DFT results

Crystal, Symmetry, System, Method, Remark, Result
triclinic SrCaVWO6(01-1) surface, P-1, -, DFT-r2SCAN, may be polar, surface energy per unit area 1.4 J/m2
triclinic TaVO4F2, P1, -, DFT-HSE06, -, calculated E_gap 4.2 eV
rhombohedral Na3Os2Sb5, R-3m, -, DFT-r2SCAN, -, volume 25 Å3/atom
monoclinic Sn3O5Te, P21/m, -, r2SCAN+rVV10, -, theoretical density 6.62 g/cm³; energy above the lowest-energy combination of other phases 47 meV per atom; atomisation energy per atom 4.63 eV/atom; density of states at the Fermi energy 0.06 per eV per atom
tetragonal MgGa2S4(100) surface, I-4, -, DFT-r2SCAN, -, surface energy per unit area 0.7 J/m2
orthorhombic La3Ag3Al2, Pmm2, -, DFT-r2SCAN, -, volume 25 Å3/atom
monoclinic KCaGd2Y3O5Cl6, Cm, -, DFT-r2SCAN, -, net magnetic moment μ 0.0 μB per atom
rhombohedral Ac2FeAlO6, R-3, -, r2SCAN+U, the crystal is unstable, reaction energy for O2 evolution 6.54 eV per molecule
Ba2LuTaO6, Fm-3m, no spin, DFT-HSE06, -, calculated minimum direct energy gap 5.07 eV; theoretical density 8.19 g/cm³
YFeAsO6, P42/mmc, -, r2SCAN+U+rVV10, -, net magnetic moment μ 0.0 μB per atom
hexagonal ZrTa5C2, P-6m2, -, DFT-r2SCAN, -, theoretical density 13.56 g/cm³; energy above the lowest-energy combination of other phases 173 meV per atom; atomisation energy per atom 7.95 eV/atom; density of states at the Fermi energy 0.87 per eV per atom
Re3Si, R-3c, (12-32) surface, DFT-PBEsol, -, surface energy per unit area 2.5 J/m2
trigonal FeIn4Si5, P3m1, -, DFT-r2SCAN, the magnetic order is undecided, net magnetic moment μ 0.0 μB per atom
trigonal ScIn5O4, P-3m1, -, DFT-r2SCAN, -, E_f -1.7 eV/atom
triclinic NbRuS4, P1, -, r2SCAN+rVV10, -, calculated E_gap 0.0 eV
Ga2Te, P4/nmm, -, r2SCAN+rVV10, -, calculated E_gap 0.0 eV